DFT results

In₂AlSbAs₂ (Cm) by r²SCAN => conduction-band effective mass 0.05 m_e